{"compound": "near-interface Ga vacancy in a pseudomorphic Al₀.₅Ga₀.₅N/GaN(0001) heterostructure", "system": "4.1 Å into Al₀.₅Ga₀.₅N from interface 1, Ga-face (0001) GaN against Al₀.₅Ga₀.₅N, site bonded to 4 N", "method": "hybrid DFT (HSE06)", "remark": "one site in one model; this method missed its lab check", "one third of the trace of the 14N hyperfine tensor A, atom with the most spin, charge state -1 [MHz]": 15.6}
{"compound": "substitutional N on an O site near the amorphous Al₂O₃/amorphous InGa₃Zn₂O₈ interface", "system": "distance to interface 1 = 2.5 Å, in a-InGa₃Zn₂O₈, nearest neighbors 2 × Ga, 2 × Zn", "method": "hybrid DFT (HSE06)", "remark": "one site in one model; this method missed its lab check", "one third of the trace of the 14N hyperfine tensor A, atom with the most spin, charge state +4 [MHz]": 44.2}
{"compound": "a Ga vacancy near the interface of SiO2 on the polar faces of GaN", "system": "3.3 Å into the GaN from interface 1, the Ga face, (0001), of GaN against SiO2, at a site bonded to 4 N", "method": "hybrid DFT (HSE06)", "remark": "one site in one model; the defect moves or rebonds away from this site; this method missed its lab check", "one third of the trace of the 14N hyperfine tensor A, atom with the most spin, charge state +4 [MHz]": 31.8}
{"compound": "an O vacancy with added NH near the interface of amorphous SiO2 on amorphous InGaZnO4", "system": "2.2 Å into the amorphous InGaZnO4 from interface 1", "method": "hybrid DFT (HSE06)", "remark": "one site in one model; the passivant doesn't stay bonded at the defect; the defect moves or rebonds away from this site; this method missed its lab check", "one third of the trace of the 14N hyperfine tensor A, atom with the most spin, charge state +4 [MHz]": 24.3}
{"compound": "an O vacancy with added N near the interface of amorphous HfO2 on amorphous In2O3", "system": "6.5 Å into the amorphous In2O3 from interface 1", "method": "hybrid DFT (HSE06)", "remark": "one site in one model; the defect moves or rebonds away from this site; its depth differs with its charge; this method missed its lab check", "one third of the trace of the 14N hyperfine tensor A, atom with the most spin, charge state +4 [MHz]": 49.0}
{"compound": "N on O's site with added H near the interface of amorphous Al2O3 on amorphous InGaZn4O7", "system": "0.3 Å into the amorphous Al2O3 from interface 1", "method": "hybrid DFT (HSE06)", "remark": "one site in one model; this method missed its lab check", "one third of the trace of the 14N hyperfine tensor A, atom with the most spin, charge state +3 [MHz]": 34.3}
{"compound": "N on O's site near the interface of amorphous Al2O3 on amorphous In3GaZn2O8", "system": "6.9 Å into the amorphous In3GaZn2O8 from interface 1, at a site bonded to 1 Ga + 1 In + 2 Zn", "method": "hybrid DFT (HSE06)", "remark": "one site in one model; this method missed its lab check", "one third of the trace of the 14N hyperfine tensor A, atom with the most spin, charge state +3 [MHz]": 18.3}
{"compound": "aluminum vacancy near the interface of (0001)-oriented Al₀.₂₅Ga₀.₇₅N with Al₂O₃", "system": "3.4 Å into Al₀.₂₅Ga₀.₇₅N from interface 1, Ga-polarity (0001) face of Al₀.₂₅Ga₀.₇₅N touching Al₂O₃, 4 bonds to N", "method": "hybrid DFT (HSE06)", "remark": "one site in one model; the defect moves or rebonds away from this site; this method missed its lab check", "one third of the trace of the 14N hyperfine tensor A, atom with the most spin, charge state +4 [MHz]": 38.6}
{"compound": "an N dangling bond (backed by two Si and one Ga) with added F near the interface of Si3N4 on the polar faces of Al0.25Ga0.75N", "system": "1.4 Å into the amorphous Si3N4 from interface 1, the metal face, (0001), of Al0.25Ga0.75N against Si3N4", "method": "hybrid DFT (HSE06)", "remark": "one site in one model; the passivant doesn't stay bonded at the defect; the defect moves or rebonds away from this site; this method missed its lab check", "one third of the trace of the 14N hyperfine tensor A, atom with the most spin, charge state -1 [MHz]": 28.8}
{"compound": "an O vacancy with 2 N in place of 2 O beside it near the interface of amorphous HfO2 on monolayer MoS2", "system": "1.1 Å into the amorphous HfO2 from interface 1", "method": "HSE06+D3(BJ)", "remark": "one site in one model; involves a charge at which two N have bonded as N2 or its anion; the defect moves or rebonds away from this site; this method missed its lab check", "one third of the trace of the 14N hyperfine tensor A, atom with the most spin, charge state +5 [MHz]": 23.5}